Calculated properties

r²SCAN + SOC gives Li2Ba3V2O7Cl4 [C2/m] a r2SCAN+SOC band gap of 3.48 eV.

r²SCAN+rVV10 gives monoclinic ordered Sr<sub>0.5</sub>Ca<sub>0.5</sub>PbCl<sub>4</sub> [P2/m] a mean Bader effective charge Q<sub>B</sub> of Sr of 1.64 e, a mean Bader effective charge Q<sub>B</sub> of Ca of 1.61 e, a mean Bader effective charge Q<sub>B</sub> of Pb of 1.36 e and a mean Bader effective charge Q<sub>B</sub> of Cl of -0.75 e.

r²SCAN+rVV10 predicts that monoclinic BaAsSe<sub>2</sub> [C2] has an effective mass of holes normal to the (100) plane of 0.47 m_0, a hole effective mass along the b axis of 1.2 m_0 and a hole effective mass along the c axis of 2.5 m_0.

r²SCAN+rVV10 gives tetragonal RbMnBi [P4/nmm] a number of 6p electrons per bismuth atom in filled states of 4.5 and a mean energy of the filled bismuth 6p states measured from the valence band edge of -1.81 eV.

HSE gives triclinic Sr<sub>2</sub>BiV<sub>3</sub>O<sub>11</sub> [P-1] a calculated band gap E<sub>g</sub> of 4.05 eV.

r²SCAN gives tetragonal MnFe<sub>4</sub>SiB<sub>2</sub> [I4/mcm] a L* of 79, an a* of 0.00, a CIE b* of 5 and a metric chroma C*<sub>ab</sub> of 5.

r²SCAN gives monoclinic PbTi<sub>3</sub>O<sub>7</sub> [P2<sub>1</sub>/m] a hole effective mass along the b axis of 0.94 m_0 and an a-axis hole effective mass of 1.7 m_0.

r²SCAN+rVV10 predicts that monoclinic Sr<sub>2</sub>AgAs<sub>2</sub> [C2/m] has an Im ε<sub>inter</sub> at ħω = 3 eV of 12 and an Im ε<sub>inter</sub> at ħω = 5 eV of 7.8.